DFT results

With r2SCAN+rVV10, we obtain for Ca2Au2Bi (P4/mbm) an optical dielectric constant (real part, 633 nm) of -2.5 and an imaginary part of the dielectric function at 633 nm of 24.
Calculations on Y2Cu2SnGe (P3m1) with r²SCAN yield an elastic constant C11 of 176 GPa, an elastic constant C12 of 63.9 GPa, an elastic constant C13 of 57.5 GPa, an elastic constant C33 of 116 GPa, an elastic constant C44 of 71.1 GPa and an elastic constant C14 of 4.2 GPa.